First-principles data

At the r2SCAN meta-GGA level, Ba3Sn3N4 (P21/c) shows a formation energy of -0.6 eV/atom.
At the r2SCAN meta-GGA level, CoAl2 (Fddd) shows a formation energy of -0.3 eV/atom.